Computed values

BCl3 adsorbed on bare TiN(100) (coverage 0.86 per nm², intact) was studied in r²SCAN+rVV10, where its net atoms-in-molecules (Bader) charge on the adsorbate equals -0.05 e and its adsorption-induced work function change equals 0.85 eV.
Within r²SCAN+rVV10, SiBr$_4$ adsorbed on the hydroxylated (0001) surface of α-Al$_2$O$_3$, with 15.3 bridging OH groups per nm² (undissociated, 0.73 molecules/nm²) is found to have a net atoms-in-molecules (Bader) charge on the adsorbate of 0.03 e and a VL shift upon adsorption of -0.03 eV.
SiH$_4$ on the (0001) face of low-quartz SiO$_2$ bearing 9.7 geminal silanol groups per nm² (undissociated, 0.70 molecules/nm²) was studied in r²SCAN+rVV10, where its net atoms-in-molecules (Bader) charge on the adsorbate equals 0.01 e and its VL shift upon adsorption equals -0.03 eV.
Within rev-vdW-DF2, CH$_3$CH$_2$C(ads) on RuAl(100) with Al termination is found to have a net QTAIM charge on the adsorbate of -1.74 e, a work-function difference between the surface with and without the adsorbate, one adsorbate per 1.07 nm² of 0.16 eV and a largest harmonic frequency of the adsorbed species of 3007 cm⁻¹.
Within rev-vdW-DF2, the CH$_3$C(N)NC(CH$_2$)CH$_2$O/Cu(111) adsorption system is found to have a net QTAIM charge on the adsorbate of -1.43 e, a work-function difference between the surface with and without the adsorbate, one adsorbate per 0.9 nm² of -0.97 eV and a largest harmonic frequency of the adsorbed species of 3141 cm⁻¹.
EtNH2 adsorbed on hydroxylated monoclinic ZrO2(-111), with 4.5 bridging OH per nm² (undissociated, 0.75 molecules/nm²) was studied in r²SCAN+rVV10, where its net atoms-in-molecules (Bader) charge on the adsorbate equals 0.05 e and its VL shift upon adsorption equals -0.38 eV.
cyclo[CH2CH2CH2CH2CH2CH] adsorbed on Mo/Si-terminated tetragonal MoSi2(110) was studied in rev-vdW-DF2, where its net QTAIM charge on the adsorbate equals -0.60 e, its work-function difference between the surface with and without the adsorbate, one adsorbate per 1.25 nm² equals -0.50 eV and its largest harmonic frequency of the adsorbed species equals 2970 cm⁻¹.
CCCO adsorbed on Ru(10-15) was studied in rev-vdW-DF2, where its net QTAIM charge on the adsorbate equals -0.90 e, its work-function difference between the surface with and without the adsorbate, one adsorbate per 1.35 nm² equals 0.39 eV and its largest harmonic frequency of the adsorbed species equals 1812 cm⁻¹.
Within rev-vdW-DF2, CH$_2$NCH$_2$(ads) on NiSi$_2$(111) with Si termination is found to have a net QTAIM charge on the adsorbate of -1.67 e, a work-function difference between the surface with and without the adsorbate, one adsorbate per 1.15 nm² of -0.50 eV and a largest harmonic frequency of the adsorbed species of 2996 cm⁻¹.
Within r²SCAN+rVV10, HF on the Si(100)-(2×1):Br surface, one Br on every dimer atom (undissociated, 0.85 molecules/nm²) is found to have a net atoms-in-molecules (Bader) charge on the adsorbate of -0.08 e and a VL shift upon adsorption of -0.11 eV.
Within r²SCAN+rVV10, Si$_2$H$_6$ on the clean rutile SnO$_2$(110) surface (undissociated, 0.78 molecules/nm²) (remark: at best metastable, as a reacted form is lower in r2SCAN+rVV10; some Bader basins are ill defined) is found to have a net atoms-in-molecules (Bader) charge on the adsorbate of 0.16 e.
Within r²SCAN+rVV10, atomic Cl adsorbed on bare C54-TiSi2(001) (surface coverage 0.64 /nm²) (remark: the clean slab may have lower forms; the thin slab distorts; the surface is metastable, as it has a lower form; a bond of the surface opens) is found to have a net atoms-in-molecules (Bader) charge on the adsorbate of -0.70 e, an adsorption-induced work function change of 0.37 eV and an absolute value of the Hirshfeld magnetic moment on the adsorbate of 0.00 Bohr magnetons.
SiMe3(NMe2) adsorbed on chlorinated monoclinic HfO2(-111), with 2.3 terminal Cl and 6.9 bridging Cl per nm² (undissociated, 0.76 molecules/nm²) was studied in r²SCAN+rVV10, where its net atoms-in-molecules (Bader) charge on the adsorbate equals 0.01 e and its VL shift upon adsorption equals -0.16 eV.
the CH$_3$C(CH)CH$_3$/Ir(111) adsorption system was studied in rev-vdW-DF2 (remark: some starts fell apart, so it may be short-lived), where its net QTAIM charge on the adsorbate equals -0.18 e, its work-function difference between the surface with and without the adsorbate, one adsorbate per 1.03 nm² equals -0.65 eV and its largest harmonic frequency of the adsorbed species equals 2998 cm⁻¹.
W(NtBu)2(NMe2)2 adsorbed on β-Si3N4(0001) with 6.0 F and 6.0 NH per nm² (undissociated, 0.67 molecules/nm²) was studied in r²SCAN+rVV10, where its net atoms-in-molecules (Bader) charge on the adsorbate equals 0.05 e and its VL shift upon adsorption equals -0.18 eV.
Within r²SCAN+rVV10, atomic H adsorbed on bare hexagonal La2O3(0001) (surface coverage 0.83 /nm²) is found to have a net atoms-in-molecules (Bader) charge on the adsorbate of 0.52 e, a VL shift upon adsorption of 0.62 eV and an absolute value of the Hirshfeld magnetic moment on the adsorbate of 0.06 Bohr magnetons.
Hf(CH3O)(MeCp)2(CH3)(NH2) adsorbed on Hf/N-terminated HfN(100) was studied in rev-vdW-DF2 (remark: the program warned about an electronic state; some starts fell apart, so it may be short-lived), where its net QTAIM charge on the adsorbate equals -0.98 e, its work-function difference between the surface with and without the adsorbate, one adsorbate per 1.54 nm² equals -0.31 eV and its largest harmonic frequency of the adsorbed species equals 3375 cm⁻¹.
Within r²SCAN+rVV10, MoF$_6$(ads) on clean Rh(111) (undissociated, 1.01 molecules/nm²) is found to have a net atoms-in-molecules (Bader) charge on the adsorbate of -1.07 e and an adsorption-induced work function change of 1.13 eV.
WF$_6$ adsorbed on OH-terminated 4H-SiC(0001), with one OH on each top Si atom (undissociated, 1.02 molecules/nm²) was studied in r²SCAN+rVV10 (remark: an idealized termination), where its net atoms-in-molecules (Bader) charge on the adsorbate equals -0.01 e and its VL shift upon adsorption equals -0.03 eV.
Within rev-vdW-DF2, CHCHC on Al-terminated θ-CuAl$_2$(001) is found to have a net QTAIM charge on the adsorbate of -2.75 e, a work-function difference between the surface with and without the adsorbate, one adsorbate per 1.46 nm² of 0.10 eV and a largest harmonic frequency of the adsorbed species of 3002 cm⁻¹.
TaF$_5$(ads) on Si$_{0.5}$Ge$_{0.5}$(100)-(2×1)-H, with two H per dimer, one on each atom (undissociated, 0.82 molecules/nm²) was studied in r²SCAN+rVV10 (remark: one random arrangement of the alloy), where its net atoms-in-molecules (Bader) charge on the adsorbate equals -0.16 e and its VL shift upon adsorption equals 0.43 eV.
Within rev-vdW-DF2, SiCl$_2$OCH(CH$_2$N(CH$_3$)$_2$)(CH$_3$)(ad) on the (100) face of delta-phase Ni$_2$Si ending in a layer of Ni (b axis shortest, c axis longest) is found to have a net QTAIM charge on the adsorbate of -0.02 e, a work-function difference between the surface with and without the adsorbate, one adsorbate per 1.57 nm² of -0.44 eV and a largest harmonic frequency of the adsorbed species of 3116 cm⁻¹.
AlMe2(OiPr) adsorbed on fluorinated wurtzite ZnO(10-10), with 11.9 F per nm² (coverage 0.75 per nm², intact) was studied in r²SCAN+rVV10 (remark: the surface is metastable, as it has a lower form; at best metastable, as a reacted form is lower in r2SCAN+rVV10; a bond of the surface opens), where its net atoms-in-molecules (Bader) charge on the adsorbate equals 0.20 e and its VL shift upon adsorption equals -0.55 eV.
SiOC(CH3)(CHC(CH3)(O)) adsorbed on Mo(111) was studied in rev-vdW-DF2, where its net QTAIM charge on the adsorbate equals -1.50 e, its work-function difference between the surface with and without the adsorbate, one adsorbate per 1.2 nm² equals -0.28 eV and its largest harmonic frequency of the adsorbed species equals 3032 cm⁻¹.